DFT results

| Compound | Symmetry | System | Method | Remark | Result |
|---|---|---|---|---|---|
| monoclinic PdTi₂Si₂ | C2/m | - | r2SCAN+SOC | - | DOS near E_F (about ±0.4 eV) 0.575 states/eV per atom |
| tetragonal NiHfSi₂ | P4/nmm | - | HISS | - | DOS near E_F (about ±0.4 eV) 0.391 states/eV per atom |
| A15 SnMo₃ | - | Lu-on-Sn substitution (Lu_{Sn}), site fraction 1/8 | HSE06 | - | DOS near E_F (about ±0.4 eV) 0.454 states/eV per atom |
| orthorhombic AgPdSc | Cmcm | neutral vacancy on the Ag sublattice (V_{Ag}), calculated in a cell of 36 atoms | r2SCAN+SOC | - | DOS near E_F (about ±0.4 eV) 0.472 states/eV per atom |
| orthorhombic ZnAgCuPt₆ | Fmm2 | - | HISS | - | DOS near E_F (about ±0.4 eV) 0.475 states/eV per atom; mixing energy relative to Pt₆Cu₂Zn and Pt₆Ag₂Zn in the Fmmm structure 12.60 meV per atom |
| tetragonal Al₄AuPt₃La₂ | P4̄m2 | - | LDA | - | DOS near E_F (about ±0.4 eV) 0.696 states/eV per atom |
| TaNi5 | F-43m | Fe substituting for Ni (16-fold site), 1 in 20 | LDA | - | DOS near E_F (about ±0.4 eV) 0.934 states/eV per atom; spin polarisation of the electronic states near the Fermi level -20.22 %; total spin magnetic moment of the cell 3.488 μB; largest single-site spin moment (m_max) 2.542 μB |
| cubic Ag₅La | F4̄3m | neutral vacancy on the La sublattice (V_{La}), calculated in a cell of 24 atoms | r2SCAN | - | DOS near E_F (about ±0.4 eV) 0.469 states/eV per atom |
| trigonal Zn₂CaBaGe₂ | P3̄m1 | neutral Ca on the Ba site (Ca_{Ba}), calculated in a cell of 24 atoms | r2SCAN | - | DOS near E_F (about ±0.4 eV) 0.205 states/eV per atom |
| Pt2Si | P31m | - | MS-PBEl | - | DOS near E_F (about ±0.4 eV) 0.213 states/eV per atom |
| cubic InNiRuZr | F4̄3m | - | PBEsol | - | DOS near E_F (about ±0.4 eV) 0.664 states/eV per atom |
| Pd9Ni2Te | P4/mmm | neutral Pd-on-Ni antisite, 24-atom cell | r2SCAN | doubtful: the run may have ended in a false, metastable or unconverged electronic or spin state | DOS near E_F (about ±0.4 eV) 1.046 states/eV per atom; spin polarisation of the electronic states near the Fermi level -35.69 %; total spin magnetic moment of the cell 6.708 μB; largest single-site spin moment (m_max) 1.088 μB |
| hexagonal Hf₄C₂SbAs | P6̄m2 | Ti-on-Hf substitution (Ti_{Hf}) (site 1 of 2), site fraction 1/16 | r2SCAN+SOC | - | DOS near E_F (about ±0.4 eV) 0.417 states/eV per atom |
| Ba5V5O14 | P-3m1 | - | MS-B86bl | - | DOS near E_F (about ±0.4 eV) 0.257 states/eV per atom; spin polarisation of the electronic states near the Fermi level 96.49 %; largest single-site spin moment (m_max) 2.030 μB |
| AgAu2InSb2 | P-4m2 | neutral Au vacancy, 24-atom cell | GAM | - | DOS near E_F (about ±0.4 eV) 0.403 states/eV per atom |
| monoclinic Cu₄TiHf₂Si₄ | C2/m | neutral vacancy on the Si sublattice (V_{Si}) (next to 6 Cu, 2 Hf and 1 Ti), calculated in a cell of 33 atoms | r2SCAN+SOC | - | DOS near E_F (about ±0.4 eV) 0.447 states/eV per atom |